First-principles data

crystal; case; method; remark; result
B4 zinc(II) oxide; Li at an interstitial site complexed with a substitutional Ag impurity at the Zn site, charge 0, Cs symmetry, local vibrational mode: the 6th highest of 6, mostly of atoms other than the defect's Li, in a phonon gap; r²SCAN; its lab check passed, but had no case like this; "isotope shift of the harmonic wavenumber (⁶Li in place of ⁷Li at the defect's Li) 0.6 cm-1; isotope shift of the harmonic wavenumber (¹⁸O in place of ¹⁶O at an O 1.82 Å from the defect's Li) -9.2 cm-1"
gas-phase dissociation Sn(OEt)4 → Sn(OEt)3 + OEt; -; B2GP-PLYP-D3(BJ)//ωB97X-D3(BJ); "not checked against measurements; a structure keeps a stray imaginary mode"; bond dissociation energy at 0 K 3.23 eV